Calculated properties

Within rev-vdW-DF2, PtO2* → PtO* + O* on Pt(111) is found to have a Pt–O distance in the transition state, breaking bond of 2.73 Å, a rigid-slab imaginary frequency at the first-order saddle point, given as a positive number of 194 cm-1, a q_Bader(ads) at the TS of -0.92 e and an E_ZPE(TS) − E_ZPE(IS) of -0.03 eV.